First-principles data

Calculations on Ga2 S2 Se2 Zn1 [No. 111] (superlattice with a 2 + 2 repeat) with HSE06 yield a volume of 22.5 Å³ per atom. Calculations on Lu1 Y1 [No. 187] (superlattice with a 1 + 1 repeat) with PBEsol yield a volume of 29.5 Å³ per atom. With SevenNet-0+D3(BJ) (machine-learned potential), we obtain for Ag1 La1 O2 [No. 13] a volume of 18.1 Å³ per atom. With PET-MAD-S 1.6 (machine-learned potential), we obtain for SrPt2Sb2 [P4/nmm] a volume of 23.4 Å³ per atom.